Relaxed structures from a DFT study of interstitial H near the interface of orthorhombic Hf0.5Zr0.5O2(100) on amorphous Al2O3

They can include metastable forms and reference structures, such as a clean host or a free molecule. Learned potentials proposed many of the starting structures, and made any amorphous part.

A periodic cell (Al54HHf25O181Zr25, charge +1), relaxed in r2SCAN:
286
Lattice="11.3069 0 0 0.0483 11.343 0 0 0 24.4208" pbc="T T T"
O 7.109 3.945 0.009
O 6.186 1.601 0.057
O 1.392 3.397 0.142
O 3.612 8.236 0.125
O 7.613 8.651 0.119
O 4.527 10.739 0.085
O 4.692 4.498 0.212
O 8.623 6.083 0.163
O 10.232 9.979 0.375
O 9.049 2.148 0.534
O 11.138 6.411 0.488
O 1.846 10.926 0.503
Zr 4.147 6.395 1.042
Zr 6.47 11.146 0.981
Zr 1.935 1.643 1.125
Zr 8.876 4.212 1.147
Zr 11.106 8.229 1.278
Hf 5.558 3.054 1.448
Hf 1.094 5.047 1.411
Hf 9.934 0.581 1.548
Hf 7.553 7.18 1.52
Hf 3.291 9.757 1.539
O 3.812 1.79 1.781
O 8.226 10.907 1.93
O 1.575 8.589 2.039
O 10.67 4.051 2.073
O 5.921 6.129 2.229
O 9.47 7.896 2.438
O 0.456 1.116 2.489
O 7.328 3.403 2.544
O 2.817 5.635 2.51
O 5.134 10.232 2.486
O 6.109 1.218 2.68
O 3.896 8.009 2.735
O 1.657 3.382 2.763
O 8.375 5.659 2.8
O 10.587 10.266 2.885
O 0.385 6.438 3.059
O 7.115 8.522 3.101
O 2.67 10.941 3.146
O 9.428 1.742 3.208
O 4.888 3.903 3.215
Zr 4.391 0.656 3.745
Zr 8.823 9.649 3.733
Zr 11.168 2.883 3.782
Zr 2.138 7.43 3.794
Zr 6.598 5.121 3.88
Hf 7.598 1.845 4.079
Hf 3.088 4.079 4.116
Hf 9.896 6.354 4.084
Hf 5.36 8.655 4.111
Hf 0.819 10.893 4.12
O 3.187 2.017 4.623
O 0.966 8.854 4.641
O 7.729 11.117 4.607
O 10.022 4.324 4.656
O 5.465 6.62 4.7
O 0.16 1.277 5.137
O 2.429 5.823 5.119
O 9.233 8.085 5.096
O 4.705 10.396 5.131
O 6.961 3.525 5.187
O 5.822 1.307 5.36
O 1.33 3.549 5.401
O 8.116 5.825 5.386
O 3.577 8.128 5.383
O 10.382 10.362 5.446
O 8.858 2.012 5.829
O 4.37 4.292 5.83
O 11.152 6.556 5.8
O 6.654 8.857 5.804
O 2.098 11.077 5.847
Zr 1.964 1.785 6.421
Zr 8.764 4.08 6.429
Zr 4.243 6.366 6.42
Zr 11.025 8.622 6.418
Zr 6.523 10.91 6.404
Hf 9.997 0.61 6.74
Hf 0.981 5.138 6.733
Hf 7.784 7.416 6.724
Hf 5.511 2.876 6.753
Hf 3.277 9.697 6.755
O 3.805 1.708 7.293
O 10.603 3.977 7.3
O 6.099 6.251 7.25
O 1.557 8.574 7.292
O 8.333 10.815 7.307
O 0.472 1.104 7.75
O 2.75 5.654 7.715
O 7.278 3.408 7.774
O 9.542 7.944 7.769
O 5.071 10.198 7.807
O 6.165 1.152 8.035
O 8.47 5.668 7.997
O 3.919 7.953 8.008
O 10.664 10.198 8.043
O 1.629 3.385 8.058
O 9.414 1.764 8.488
O 4.909 3.974 8.488
O 0.39 6.287 8.45
O 7.178 8.501 8.458
O 2.702 10.8 8.507
Zr 6.638 5.162 9.028
Zr 2.137 7.384 9.022
Zr 4.405 0.581 9.061
Zr 11.124 2.863 9.069
Zr 8.856 9.712 9.097
Hf 0.839 10.82 9.311
Hf 7.62 1.857 9.429
Hf 3.113 4.005 9.377
Hf 9.901 6.391 9.365
Hf 5.401 8.579 9.416
O 5.379 6.537 9.83
O 3.197 1.963 9.939
O 0.941 8.809 9.917
O 10.073 4.366 9.998
O 7.721 11.178 9.971
O 0.196 1.19 10.323
O 2.448 5.728 10.252
O 7.013 3.587 10.37
O 9.315 8.114 10.425
O 4.751 10.332 10.52
O 8.071 5.894 10.557
O 10.311 10.44 10.641
O 5.745 1.352 10.72
O 1.316 3.478 10.734
O 3.533 8.064 10.673
O 6.805 8.903 11.009
O 8.893 2.023 11.174
O 4.367 4.235 11.219
O 11.133 6.609 11.189
O 2.113 10.914 11.198
Zr 1.885 1.554 11.553
Zr 8.63 4.172 11.673
Zr 4.111 6.277 11.653
Zr 11.072 8.762 11.66
Zr 6.528 10.873 11.716
Hf 0.811 5.056 11.904
Hf 7.895 7.43 11.972
Hf 3.402 9.545 12.12
Hf 10.015 0.621 12.183
Hf 5.347 2.75 12.216
O 5.917 6.856 12.343
O 10.459 4.126 12.665
O 2.36 5.935 12.748
O 8.45 10.69 12.714
O 3.437 1.987 12.767
O 1.518 8.547 12.794
O 0.389 1.645 12.955
O 7.098 3.41 12.984
O 8.331 5.727 13.115
O 9.686 8.1 13.143
O 11.121 10.367 13.125
O 6.124 0.937 13.227
O 5.214 9.807 13.192
O 3.821 7.721 13.446
O 7.395 8.273 13.846
O 9.414 1.987 13.927
O 1.367 3.883 13.922
Al 5.633 7.822 13.895
O 2.876 10.468 13.9
Al 10.961 2.988 13.961
O 4.418 3.843 14.119
Al 2.11 7.178 14.058
Al 8.679 9.527 14.092
Al 2.906 2.93 14.183
Al 1.209 9.936 14.196
Al 7.902 2.743 14.385
O 0.314 6.386 14.475
Al 7.676 5.769 14.752
O 5.926 6.112 14.797
Al 10.185 7.373 14.754
Al 6.402 0.356 14.859
Al 4.219 9.968 15.007
Al 4.473 5.201 15.203
O 1.576 8.446 15.293
O 7.791 10.585 15.275
O 8.062 4.168 15.431
Al 0.965 4.977 15.411
O 2.755 5.84 15.371
O 10.028 9.075 15.419
O 6.967 1.845 15.531
O 5.274 8.549 15.493
O 2.388 2.123 15.554
O 10.793 3.894 15.593
O 0.778 11.004 15.634
O 8.923 6.615 15.747
O 5.071 11.331 15.821
Al 1.685 0.92 16.491
O 3.235 9.947 16.523
Al 9.353 4.031 16.649
Al 11.02 9.992 16.585
O 4.442 4.896 16.957
Al 6.119 8.169 16.994
Al 2.209 8.652 16.952
Al 8.222 10.327 16.968
Al 7.311 2.008 17.225
O 1.158 5.231 17.234
O 9.064 2.364 17.251
O 7.857 8.654 17.335
O 6.635 6.48 17.419
Al 2.915 5.672 17.485
O 9.828 10.938 17.459
Al 4.338 11 17.495
O 0.496 1.443 17.719
Al 8.539 6.901 17.665
O 7.322 0.312 17.791
O 3.07 7.392 17.788
O 0.708 9.184 17.806
O 2.797 0.647 17.85
Al 5.936 4.88 17.909
O 5.331 9.41 17.94
O 6.431 3.224 17.991
O 8.938 5.092 17.999
Al 10.14 1.263 18.125
O 10.31 7.149 18.251
Al 0.192 5.84 18.602
O 5.053 0.266 19.018
Al 1.653 1.118 19.155
O 3.084 5.365 19.317
Al 11.331 8.342 19.273
Al 6.879 0.071 19.491
O 1.172 6.994 19.502
Al 4.937 9.246 19.619
O 10.137 2.056 19.745
O 1.633 2.859 19.734
O 5.835 4.985 19.671
O 7.926 6.843 19.708
O 10.804 4.708 19.767
Al 3.005 7.273 19.778
O 3.159 9.238 19.792
Al 8.997 5.127 19.946
O 4.917 7.516 19.953
O 0.521 11.22 19.967
O 9.824 8.898 20.142
O 8.682 0.106 20.179
Al 3.022 3.882 20.226
O 4.425 2.845 20.278
O 8.099 3.677 20.311
Al 4.459 1.095 20.445
O 6.756 1.62 20.366
Al 0.025 3.164 20.395
Al 6.246 3.388 20.389
Al 6.256 6.498 20.356
O 6.367 9.985 20.387
O 2.767 0.586 20.499
Al 8.552 1.936 20.648
Al 2.031 10.291 20.705
Al 10.244 10.599 20.671
O 0.811 8.958 20.938
Al 8.847 7.703 21.092
O 9.26 6.007 21.551
O 2.492 4.258 21.93
O 2.861 7.221 21.852
O 5.038 0.319 21.98
O 7.745 8.728 22.039
O 0.179 2.708 22.103
O 6.402 6.298 22.095
Al 6.421 10.348 22.117
O 6.17 3.559 22.228
Al 0.187 8.029 22.285
O 8.689 2.056 22.42
O 0.391 6.27 22.398
O 2.737 10.19 22.393
O 10.359 10.524 22.426
Al 2.06 5.839 22.624
O 5.369 9.004 22.771
Al 1.761 2.934 22.892
O 9.866 7.97 22.934
Al 2.759 8.549 23.047
Al 3.677 0.153 23.109
Al 6.654 7.776 23.153
Al 7.195 2.515 23.305
Al 10.02 5.957 23.28
O 2.745 1.596 23.402
Al 10.159 2.425 23.429
Al 6.037 4.995 23.391
Al 8.902 9.558 23.436
O 7.512 10.878 23.429
H 4.959 9.325 23.604
O 1.016 8.797 23.65
O 10.016 4.188 23.754
Al 0.339 10.64 23.793
O 11.18 1.054 24.217
O 2.408 5.871 24.349
O 5.94 6.706 24.365

A periodic cell (Al54HHf25O181Zr25, charge +1), relaxed in r2SCAN:
286
Lattice="11.3069 0 0 0.0483 11.343 0 0 0 24.4208" pbc="T T T"
O 7.099 3.944 0.025
O 3.718 8.227 0.025
O 6.186 1.58 0.07
O 1.404 3.449 0.139
O 8.598 6.113 0.138
O 7.505 8.682 0.109
O 4.489 10.723 0.108
O 4.683 4.452 0.221
O 10.089 10.081 0.378
O 9.008 2.174 0.519
O 11.115 6.454 0.511
O 1.813 11.003 0.545
Zr 6.436 11.103 0.955
Zr 1.907 1.698 1.143
Zr 8.864 4.243 1.139
Zr 4.159 6.274 1.089
Zr 11.099 8.326 1.23
Hf 1.055 5.082 1.418
Hf 5.567 3.016 1.472
Hf 7.56 7.206 1.508
Hf 9.889 0.614 1.551
Hf 3.198 9.822 1.554
O 3.791 1.786 1.799
O 1.583 8.577 2.027
O 8.178 10.94 1.958
O 10.656 4.044 2.068
O 5.957 6.108 2.201
O 9.437 7.918 2.401
O 0.428 1.128 2.504
O 2.795 5.618 2.53
O 5.085 10.235 2.493
O 7.325 3.401 2.56
O 6.084 1.22 2.696
O 3.888 7.997 2.691
O 1.638 3.386 2.765
O 8.383 5.664 2.792
O 10.585 10.252 2.857
O 0.383 6.417 3.087
O 7.087 8.534 3.092
O 9.409 1.747 3.225
O 4.872 3.923 3.205
O 2.643 10.932 3.167
Zr 8.805 9.649 3.712
Zr 4.382 0.653 3.756
Zr 11.155 2.888 3.789
Zr 2.132 7.429 3.791
Zr 6.606 5.118 3.882
Hf 7.581 1.836 4.089
Hf 3.075 4.073 4.127
Hf 9.891 6.361 4.078
Hf 5.329 8.657 4.094
Hf 0.781 10.902 4.13
O 3.17 2.014 4.626
O 0.949 8.851 4.629
O 7.715 11.109 4.618
O 10.007 4.33 4.658
O 5.439 6.608 4.671
O 2.418 5.823 5.125
O 9.221 8.089 5.083
O 4.688 10.393 5.136
O 0.139 1.284 5.151
O 6.944 3.524 5.191
O 5.807 1.301 5.368
O 1.318 3.548 5.405
O 8.102 5.827 5.38
O 3.562 8.128 5.368
O 10.37 10.367 5.435
O 8.839 2.011 5.838
O 4.355 4.284 5.834
O 11.133 6.555 5.809
O 6.629 8.844 5.798
O 2.076 11.074 5.85
Zr 1.953 1.784 6.428
Zr 8.756 4.081 6.431
Zr 4.234 6.363 6.412
Zr 11.014 8.621 6.412
Zr 6.514 10.898 6.405
Hf 9.984 0.61 6.746
Hf 0.971 5.14 6.735
Hf 7.772 7.417 6.719
Hf 5.502 2.872 6.76
Hf 3.264 9.695 6.753
O 6.09 6.243 7.239
O 3.795 1.703 7.295
O 10.593 3.972 7.301
O 1.548 8.566 7.284
O 8.325 10.806 7.308
O 2.745 5.651 7.715
O 0.463 1.101 7.756
O 7.271 3.404 7.777
O 9.533 7.943 7.764
O 5.061 10.193 7.809
O 6.157 1.147 8.037
O 8.461 5.667 7.993
O 3.912 7.95 7.998
O 10.658 10.194 8.038
O 1.62 3.383 8.059
O 9.406 1.758 8.492
O 4.903 3.969 8.49
O 0.385 6.282 8.453
O 7.169 8.498 8.452
O 2.693 10.795 8.506
Zr 6.633 5.158 9.027
Zr 2.133 7.379 9.02
Zr 4.399 0.575 9.063
Zr 11.117 2.858 9.073
Zr 8.85 9.706 9.097
Hf 0.83 10.816 9.311
Hf 7.611 1.854 9.433
Hf 3.106 4.001 9.378
Hf 9.895 6.387 9.363
Hf 5.394 8.576 9.414
O 5.372 6.533 9.824
O 3.191 1.959 9.938
O 0.937 8.803 9.913
O 10.066 4.362 9.997
O 7.717 11.174 9.971
O 0.19 1.185 10.328
O 2.444 5.725 10.252
O 7.007 3.586 10.373
O 9.313 8.108 10.423
O 4.747 10.327 10.521
O 8.066 5.89 10.555
O 10.308 10.433 10.639
O 5.741 1.347 10.72
O 1.311 3.474 10.735
O 3.53 8.06 10.669
O 6.803 8.897 11.003
O 8.889 2.019 11.174
O 4.362 4.229 11.22
O 11.129 6.602 11.189
O 2.11 10.908 11.197
Zr 1.884 1.548 11.553
Zr 4.11 6.273 11.649
Zr 8.628 4.168 11.673
Zr 11.072 8.756 11.659
Zr 6.526 10.866 11.715
Hf 0.81 5.052 11.906
Hf 7.894 7.426 11.972
Hf 3.4 9.54 12.121
Hf 10.014 0.616 12.183
Hf 5.346 2.745 12.219
O 5.918 6.85 12.339
O 10.459 4.117 12.665
O 2.363 5.927 12.747
O 8.451 10.683 12.712
O 3.436 1.974 12.768
O 1.517 8.539 12.794
O 0.392 1.635 12.957
O 7.099 3.405 12.985
O 8.334 5.722 13.114
O 9.689 8.093 13.143
O 11.122 10.361 13.123
O 6.125 0.929 13.223
O 5.213 9.799 13.191
O 3.823 7.712 13.442
O 7.397 8.27 13.84
O 9.418 1.977 13.922
O 1.372 3.874 13.918
Al 5.636 7.814 13.893
O 2.875 10.457 13.902
Al 10.965 2.977 13.96
O 4.422 3.825 14.114
Al 2.114 7.17 14.055
Al 8.685 9.52 14.092
Al 2.906 2.915 14.186
Al 1.206 9.93 14.201
Al 7.911 2.739 14.382
O 0.321 6.375 14.469
Al 7.69 5.76 14.758
O 5.939 6.102 14.792
Al 10.194 7.368 14.753
Al 6.408 0.347 14.854
Al 4.221 9.961 15.009
Al 4.488 5.188 15.192
O 1.582 8.435 15.293
O 7.793 10.573 15.275
O 8.081 4.157 15.434
Al 0.967 4.965 15.406
O 2.768 5.829 15.368
O 10.042 9.067 15.418
O 6.977 1.837 15.52
O 5.276 8.537 15.491
O 2.38 2.117 15.56
O 10.803 3.877 15.593
O 0.78 10.992 15.642
O 8.934 6.612 15.747
O 5.07 11.332 15.812
Al 1.677 0.914 16.502
O 3.241 9.945 16.528
Al 11.025 9.98 16.599
Al 9.369 4.01 16.66
O 4.46 4.886 16.943
Al 2.215 8.646 16.947
Al 6.126 8.155 16.993
Al 8.221 10.317 16.971
Al 7.321 1.999 17.213
O 1.167 5.233 17.223
O 9.073 2.346 17.266
O 7.862 8.642 17.336
O 6.653 6.465 17.423
Al 2.928 5.663 17.451
O 9.826 10.923 17.46
Al 4.346 11.01 17.492
O 0.487 1.423 17.736
Al 8.561 6.894 17.674
O 7.308 0.304 17.774
O 3.095 7.388 17.773
O 0.73 9.183 17.822
O 2.797 0.643 17.858
Al 5.945 4.865 17.907
O 5.343 9.421 17.918
O 6.44 3.213 17.975
O 8.974 5.086 17.999
Al 10.131 1.237 18.165
O 10.334 7.156 18.259
Al 0.216 5.851 18.598
O 5.054 0.273 19.023
Al 1.649 1.107 19.165
O 3.107 5.344 19.281
Al 0.048 8.34 19.306
Al 6.892 0.095 19.485
O 1.214 6.998 19.492
Al 4.995 9.236 19.599
O 1.654 2.853 19.747
O 5.845 4.964 19.67
O 7.978 6.825 19.715
Al 3.056 7.226 19.733
O 10.166 2.086 19.762
O 10.839 4.727 19.773
O 4.987 7.495 19.873
O 3.226 9.204 19.892
Al 9.03 5.134 19.953
O 0.521 11.2 19.971
O 8.719 0.147 20.098
O 9.836 8.912 20.138
Al 3.038 3.885 20.231
O 4.431 2.835 20.302
O 8.11 3.692 20.317
Al 6.306 6.476 20.334
O 6.774 1.624 20.38
Al 0.053 3.185 20.403
Al 6.255 3.379 20.413
O 6.409 10.001 20.366
O 2.754 0.565 20.511
Al 4.442 1.082 20.454
Al 8.572 1.958 20.645
Al 2.028 10.275 20.733
Al 10.235 10.608 20.661
O 0.832 8.944 20.979
Al 8.906 7.707 21.124
O 9.313 6.002 21.561
O 3.027 7.133 21.763
O 2.507 4.29 21.936
O 4.996 0.29 21.984
O 7.749 8.715 22.038
O 0.191 2.744 22.114
O 6.433 6.255 22.074
Al 6.332 10.3 22.109
O 6.181 3.532 22.248
O 8.706 2.064 22.418
O 0.459 6.356 22.445
Al 0.265 8.119 22.412
O 2.758 10.129 22.415
O 10.308 10.574 22.415
Al 2.113 5.89 22.642
Al 3.558 8.572 22.61
O 5.294 8.884 22.572
Al 1.775 2.967 22.895
O 9.866 7.995 22.915
Al 3.645 0.141 23.137
Al 6.626 7.76 23.099
Al 7.22 2.495 23.335
Al 10.047 6.001 23.284
O 2.728 1.603 23.404
Al 10.163 2.462 23.425
Al 6.04 4.975 23.382
Al 8.856 9.59 23.407
O 7.438 10.87 23.393
O 10.031 4.224 23.77
O 0.839 8.939 23.831
Al 0.259 10.685 23.817
O 11.159 1.106 24.233
O 5.873 6.704 24.32
O 2.432 5.916 24.377
H 4.628 8.581 24.401

A periodic cell (Al54HHf25O181Zr25, charge +1), relaxed in r2SCAN:
286
Lattice="11.3069 0 0 0.0483 11.343 0 0 0 24.4208" pbc="T T T"
O 6.24 1.485 0.076
O 1.358 3.433 0.134
O 8.471 6.278 0.064
O 3.739 8.222 0.086
H 4.687 8.481 0.114
O 4.453 10.73 0.114
O 4.598 4.28 0.285
O 6.744 8.678 0.327
O 10.078 10.066 0.317
O 9.027 2.218 0.536
O 11.035 6.46 0.501
O 1.787 10.995 0.566
Zr 6.438 10.925 0.922
Zr 1.89 1.694 1.147
Zr 8.8 4.304 1.104
Zr 4.144 6.137 1.083
Zr 11.101 8.335 1.219
Hf 0.997 5.076 1.415
Hf 9.867 0.621 1.537
Hf 5.557 2.914 1.463
Hf 7.596 7.339 1.581
Hf 3.198 9.799 1.561
O 3.771 1.749 1.829
O 1.565 8.571 2.024
O 8.179 10.899 1.952
O 10.593 4.046 2.054
O 6.002 6.206 2.098
O 9.429 7.973 2.401
O 0.403 1.136 2.494
O 7.31 3.411 2.533
O 2.713 5.608 2.542
O 5.067 10.202 2.513
O 6.069 1.197 2.737
O 3.847 7.989 2.735
O 1.599 3.378 2.754
O 8.382 5.686 2.776
O 10.597 10.258 2.828
O 4.854 3.992 3.148
O 0.335 6.436 3.066
O 9.382 1.72 3.226
O 7.112 8.565 3.206
O 2.626 10.922 3.174
Zr 4.365 0.635 3.766
Zr 11.12 2.884 3.776
Zr 6.588 5.126 3.826
Zr 2.111 7.42 3.792
Zr 8.833 9.691 3.757
Hf 7.555 1.841 4.091
Hf 3.055 4.075 4.111
Hf 9.876 6.359 4.095
Hf 5.301 8.651 4.103
Hf 0.777 10.903 4.123
O 3.165 2.022 4.619
O 5.412 6.584 4.638
O 0.93 8.856 4.632
O 7.71 11.123 4.643
O 9.989 4.337 4.657
O 0.123 1.285 5.142
O 2.398 5.817 5.125
O 9.216 8.094 5.098
O 6.918 3.545 5.165
O 4.67 10.387 5.153
O 5.794 1.301 5.385
O 1.296 3.547 5.394
O 8.078 5.836 5.368
O 3.548 8.117 5.388
O 10.345 10.373 5.421
O 8.824 2.026 5.839
O 4.327 4.274 5.822
O 11.124 6.556 5.81
O 6.589 8.836 5.838
O 2.064 11.077 5.853
Zr 1.94 1.787 6.42
Zr 8.732 4.091 6.423
Zr 4.221 6.353 6.408
Zr 11.003 8.625 6.414
Zr 6.497 10.895 6.419
Hf 9.966 0.621 6.743
Hf 0.96 5.134 6.733
Hf 7.757 7.42 6.72
Hf 5.482 2.876 6.754
Hf 3.252 9.693 6.76
O 6.075 6.24 7.232
O 3.778 1.706 7.297
O 10.573 3.976 7.298
O 1.533 8.567 7.288
O 8.313 10.809 7.314
O 0.447 1.108 7.749
O 2.734 5.651 7.713
O 7.254 3.406 7.767
O 9.524 7.944 7.769
O 5.046 10.194 7.825
O 6.141 1.149 8.045
O 8.447 5.67 7.991
O 3.9 7.95 8.006
O 10.647 10.199 8.03
O 1.605 3.386 8.054
O 9.392 1.758 8.49
O 4.888 3.974 8.486
O 0.374 6.279 8.453
O 7.163 8.493 8.466
O 2.679 10.797 8.509
Zr 6.62 5.159 9.024
Zr 2.122 7.379 9.02
Zr 4.385 0.577 9.067
Zr 11.103 2.862 9.068
Zr 8.84 9.706 9.099
Hf 0.817 10.818 9.308
Hf 7.598 1.853 9.432
Hf 3.093 4.003 9.375
Hf 9.884 6.388 9.361
Hf 5.382 8.579 9.417
O 5.362 6.533 9.823
O 3.178 1.963 9.937
O 0.926 8.806 9.913
O 10.052 4.363 9.996
O 7.707 11.174 9.974
O 0.18 1.188 10.323
O 2.435 5.726 10.252
O 6.997 3.586 10.37
O 9.305 8.109 10.427
O 4.736 10.329 10.529
O 8.056 5.891 10.554
O 10.3 10.435 10.638
O 5.731 1.346 10.725
O 1.298 3.476 10.731
O 3.52 8.061 10.672
O 6.793 8.899 11.01
O 8.878 2.019 11.175
O 4.354 4.23 11.216
O 11.122 6.604 11.187
O 2.098 10.909 11.2
Zr 1.871 1.55 11.55
Zr 4.103 6.274 11.647
Zr 8.62 4.168 11.672
Zr 11.066 8.758 11.66
Zr 6.518 10.867 11.72
Hf 0.802 5.054 11.903
Hf 7.888 7.426 11.972
Hf 3.393 9.542 12.122
Hf 10.003 0.616 12.182
Hf 5.338 2.749 12.218
O 5.912 6.849 12.337
O 10.453 4.119 12.664
O 2.356 5.923 12.747
O 8.445 10.68 12.712
O 3.429 1.972 12.76
O 1.511 8.54 12.795
O 0.379 1.635 12.955
O 7.091 3.406 12.986
O 8.328 5.721 13.113
O 9.686 8.092 13.147
O 11.114 10.362 13.127
O 6.125 0.931 13.234
O 5.209 9.799 13.196
O 3.817 7.711 13.439
O 7.394 8.267 13.844
O 9.406 1.98 13.925
O 1.368 3.866 13.923
Al 5.631 7.814 13.889
O 2.873 10.456 13.907
Al 10.955 2.978 13.959
O 4.419 3.825 14.103
Al 2.11 7.168 14.054
Al 8.684 9.517 14.091
Al 2.905 2.911 14.18
Al 1.203 9.928 14.199
Al 7.895 2.736 14.386
O 0.32 6.373 14.469
Al 7.685 5.762 14.757
O 5.934 6.101 14.787
Al 10.194 7.366 14.756
Al 6.408 0.344 14.863
Al 4.22 9.956 15.012
Al 4.484 5.185 15.183
O 1.58 8.432 15.293
O 7.801 10.575 15.276
O 8.062 4.157 15.437
Al 0.967 4.961 15.405
O 2.768 5.823 15.365
O 10.041 9.066 15.423
O 6.971 1.834 15.538
O 5.27 8.53 15.489
O 2.409 2.1 15.555
O 10.795 3.882 15.59
O 0.79 10.99 15.646
O 8.938 6.602 15.747
O 5.079 11.313 15.828
Al 1.715 0.898 16.501
O 3.236 9.939 16.534
Al 11.032 9.977 16.597
Al 9.361 4.016 16.652
O 4.464 4.865 16.932
Al 2.214 8.634 16.949
Al 6.132 8.14 16.983
Al 8.235 10.309 16.968
Al 7.329 1.98 17.23
O 1.174 5.217 17.223
O 9.079 2.347 17.26
O 7.869 8.634 17.326
O 6.655 6.452 17.409
Al 2.935 5.647 17.454
O 9.839 10.931 17.461
Al 4.362 10.969 17.509
O 0.526 1.433 17.726
Al 8.561 6.889 17.681
O 7.316 0.284 17.788
O 3.09 7.372 17.768
O 0.724 9.167 17.819
O 2.84 0.646 17.865
Al 5.953 4.848 17.888
O 5.347 9.384 17.922
O 6.444 3.186 18.013
O 8.955 5.076 18
Al 10.167 1.255 18.134
O 10.34 7.135 18.258
Al 0.231 5.837 18.599
O 5.068 0.164 19.078
Al 1.689 1.109 19.165
O 3.108 5.333 19.284
Al 0.039 8.322 19.299
Al 6.934 0.042 19.505
O 1.214 6.99 19.499
O 5.846 4.954 19.646
Al 5.013 9.238 19.617
O 7.984 6.84 19.686
Al 3.062 7.231 19.731
O 10.177 2.061 19.754
O 1.661 2.843 19.763
O 10.839 4.706 19.756
Al 9.034 5.126 19.945
O 4.98 7.481 19.869
O 3.229 9.2 19.861
O 0.567 11.202 19.931
O 8.737 0.125 20.127
O 9.819 8.917 20.13
O 4.44 2.803 20.25
Al 3.055 3.869 20.229
Al 6.266 3.349 20.338
O 8.123 3.676 20.316
Al 6.314 6.467 20.299
O 6.787 1.593 20.356
Al 0.053 3.173 20.401
O 6.496 9.922 20.374
O 2.784 0.562 20.529
Al 4.481 1.056 20.469
Al 8.583 1.938 20.649
Al 10.293 10.612 20.601
Al 2.057 10.265 20.721
O 0.823 8.96 20.95
Al 8.883 7.701 21.125
O 9.341 6.015 21.529
O 2.98 7.154 21.784
O 2.534 4.273 21.942
O 5.043 0.242 21.991
O 6.561 6.195 22.001
O 0.174 2.771 22.124
Al 6.365 10.202 22.122
O 6.137 3.45 22.198
O 7.748 8.65 22.188
O 8.7 2.045 22.427
O 0.457 6.332 22.447
Al 0.332 8.093 22.384
O 2.753 10.12 22.419
O 10.388 10.638 22.359
O 5.253 8.831 22.469
Al 2.113 5.869 22.646
Al 3.544 8.555 22.686
O 9.92 8.046 22.841
Al 1.771 2.958 22.897
Al 3.659 0.134 23.12
Al 6.495 7.658 23.117
Al 9.034 9.702 23.213
Al 7.191 2.45 23.317
Al 5.979 4.894 23.282
Al 10.021 6.041 23.257
O 2.722 1.588 23.4
Al 10.149 2.494 23.441
O 7.521 10.772 23.398
O 9.957 4.276 23.755
O 0.862 8.928 23.818
Al 0.318 10.697 23.82
O 5.499 6.475 24.018
O 11.146 1.104 24.228
O 7.065 3.925 24.392
O 2.383 5.889 24.385
